Computed values

Crystal, Space group, Case, Method, Result
Al2 O3, "R-3c, no. 167", "cleavage through a sheet of interstitial H in the (01-12) plane, α-Al2O3-type structure, 4.1 H atoms/nm² = 1 per 2D primitive cell, no net charge, split between atomic layers 1.35 Å apart to give two O-terminated faces", r²SCAN, largest magnetic moment on any atom after rigid separation by 0.25 Å 0.36 μB; largest magnetic moment on any atom after rigid separation by 0.39 Å 0.35 μB; largest magnetic moment on any atom after rigid separation by 0.45 Å 0.35 μB; largest magnetic moment on any atom after rigid separation by 0.65 Å 0.33 μB; largest magnetic moment on any atom after rigid separation by 0.9 Å 0.32 μB; largest magnetic moment on any atom after rigid separation by 1.4 Å 0.30 μB
Cu, "Fm-3m, no. 225", "cleavage through a sheet of Mn on Cu sites in the (111) plane, Mn areal density 9.04 nm⁻², i.e. 1 per 2 in-plane primitive cells, uncharged cell, interlayer spacing 2.06 Å at the cut", r²SCAN, largest magnetic moment on any atom after rigid separation by 0.25 Å 3.67 μB; largest magnetic moment on any atom after rigid separation by 0.45 Å 3.70 μB; largest magnetic moment on any atom after rigid separation by 0.49 Å 3.70 μB; largest magnetic moment on any atom after rigid separation by 0.65 Å 3.72 μB; largest magnetic moment on any atom after rigid separation by 0.9 Å 3.73 μB; largest magnetic moment on any atom after rigid separation by 1.4 Å 3.75 μB